Computed values

| Crystal | Space group | Functional | Remark | Result |
|---|---|---|---|---|
| Y4TeS3 | P63/mmc | DFT-r2SCAN | - | EFG Vzz (Te) 11.4 ×10²¹ V/m²; asymmetry parameter of the electric field gradient at Te 0.00 |
| CeIrAl | Pnma | DFT-r2SCAN | - | avg. Bader vol. (Ce) 19.3 Å^3; avg. Bader vol. (Ir) 30.8 Å^3; avg. Bader vol. (Al) 9.0 Å^3 |
| tau-boride Co21Al2B6 | - | DFT-r2SCAN | - | heat of formation -0.2 eV per atom |
| CuMn2Te4 | Fd-3m, #227 | r2SCAN+rVV10 | metallic, and in good metals electrons carry most of the heat | bulk/shear modulus ratio 3.09; longitudinal sound velocity 3.60 km/s; shear wave velocity 1.71 km/s; mean acoustic wave velocity 1.93 km/s; Debye temperature TD 195 K; minimum lattice thermal conductivity 0.45 W m⁻¹ K⁻¹ |
| Y2Ti2GeSi | P4mm | DFT-r2SCAN | - | plasma frequency 2.35 eV; root-mean-square Fermi velocity 3.87 ×10⁵ m/s; ρ0 × λ 34.8 ×10⁻¹⁶ Ω m²; plasma frequency along the direction where it is lowest 0.20 eV; largest principal plasma frequency 2.88 eV; resistivity–mean free path product along the best axis 23.2 ×10⁻¹⁶ Ω m² |
| Sc6Pt2Ga | Immm, #71 | DFT-r2SCAN | - | Im ε_inter at ħω = 3 eV 11; Im ε_inter at ħω = 5 eV 8.8 |
| Hf4MnBi2 | I4/mcm, #140 | DFT-r2SCAN | - | cell volume per atom 23 Å^3/atom |
| RaNiF4 | Cmc2_1, #36 | r2SCAN+U | - | EFG Vzz (Ra) 16.6 ×10²¹ V/m²; asymmetry parameter of the electric field gradient at Ra 0.05; EFG Vzz (Ni) 5.67 ×10²¹ V/m²; asymmetry parameter of the electric field gradient at Ni 0.08; abs(CQ) for Ni 22.2 MHz; max. NQR freq. (Ni) 11.1 MHz |